| Compound | System | Theory | Remark | Result |
|---|---|---|---|---|
| RuCp2 adsorbed on Si(100)-(2×1), with one Cl on each dimer atom | coverage 0.85 per nm², intact | RPA@PBEsol//r2SCAN+rVV10 | not checked against measurements | adsorption energy (negative if bound) -0.43 eV |
| SiCl4 adsorbed on bare α-quartz SiO2(0001), closed by siloxane bridges | coverage 0.70 per nm², intact | rev-vdW-DF2//r2SCAN+rVV10 | not checked against measurements | adsorption energy (negative if bound) -0.30 eV |
| adsorbed H2S on hydroxylated alpha-Al2O3(0001), 15.3 bridging OH/nm² | coverage 0.73 per nm², intact | ωB97M-V//r2SCAN+rVV10 | not checked against measurements | adsorption energy (negative if bound) -0.38 eV |
| H2O on the (0001) surface of ruthenium precovered with 3.9 oxygen atoms per nm² | 1.02 nm² cell | rev-vdW-DF2 | this method missed its lab check on clean surfaces | adsorption energy (negative if bound) -0.85 eV; change in adsorption energy from the clean surface (positive if weaker) -0.24 eV |
| amorphous HfO2 bearing 6.7 OH per nm², with adsorbed CF3COOH | coverage 0.84 per nm², intact | HSE06-D3//r2SCAN+rVV10 | not checked against measurements; one small patch, and a learned potential made the glass; at best metastable, as a reacted form is lower in r2SCAN+rVV10; a bond of the surface opens | adsorption energy (negative if bound) -1.24 eV |
| NH3 on θ = 0.5 ML O (threefold hollows, 2×1) on Mo(110) | coverage 0.89 per nm², intact | vdW-DF2 | not checked against measurements | adsorption energy (negative if bound) -0.89 eV |
| SiHCl3/β-Si3N4(0001) with 6.0 OH and 6.0 NH per nm² | coverage 0.67 per nm², intact | r2SCAN+rVV10 | not checked against measurements; the surface is metastable, as it has a lower form | adsorption energy (negative if bound) -0.47 eV |
| CF adsorbed on the hydroxylated monoclinic ZrO2 (-111) surface (4.5 bridging OH/nm²) | coverage 0.75 per nm², intact | RPBE-D3//r2SCAN+rVV10 | not checked against measurements; at best metastable, as a reacted form is lower in r2SCAN+rVV10; a bond of the surface opens | adsorption energy (negative if bound) -1.73 eV |
| HI adsorbate on the N/Ti-terminated TiN(100) facet | - | r2SCAN+rVV10//rev-vdW-DF2 | the same calculation in rev-vdW-DF2 missed its lab check | adsorption energy (negative if bound) -0.43 eV |
| CO adsorbed on Ir(111) precovered with 3.9 C per nm² | 1.03 nm² cell | r2SCAN+rVV10//rev-vdW-DF2 | the same calculation in rev-vdW-DF2 missed its lab check on clean surfaces; the search may have missed a lower arrangement of the layer | adsorption energy (negative if bound) -2.27 eV; change in adsorption energy from the clean surface (positive if weaker) 0.16 eV |
| SiCl4 adsorbed on bare β-Mo2N(001) | coverage 0.69 per nm², intact | r2SCAN+rVV10 | this method missed its lab check; partly dissociated, with a bond stretched by over 18%; the surface is metastable, as it has a lower form; at best metastable, as a reacted form is lower in r2SCAN+rVV10 | adsorption energy (negative if bound) -2.30 eV |